{"compound": "SiF3N(CH3)2 adsorbed on Si-terminated Mo3Si(110)", "method": "detailed balance with unit sticking on optB88-vdW//rev-vdW-DF2", "remark": "the same calculation in rev-vdW-DF2 missed its lab check on binding energies", "log10 of the desorption rate constant in s⁻¹ (200 °C)": 10.7, "log10 of the desorption rate constant in s⁻¹ (300 °C)": 11.8, "log10 of the desorption rate constant in s⁻¹ (400 °C)": 12.5}
{"compound": "HfZrO4", "space_group": "Pc, #7", "system": "Va_{Zr}, polar orthorhombic phase, Hf and Zr in alternate (001) planes, charge -4, atom: Hf with 7 O at 1.98 to 2.29 Å, 3.4 Å from the defect", "method": "HSE06 ΔSCF on r2SCAN geometries", "remark": "such values missed their lab check, which had only other elements; the frozen core may make Hf's shifts 10 to 20% too large", "core-level Hf 4f binding-energy shift (relative to the perfect crystal) [eV]": -0.89}